## bare (111) facet of bixbyite-structured Sc$_2$O$_3$, ligand transfer O* + SOCl2 → O-SOCl* + Cl*, which hands Cl to a top Sc atom (originally bonded to 5 O), 1.67 nm² supercell
r2SCAN+rVV10 results
remark: the ligand ends on another atom
Cl-Sc distance in the product between the atoms that were meant to bond: 4.23 Å
length of the new S-O bond in the product: 1.56 Å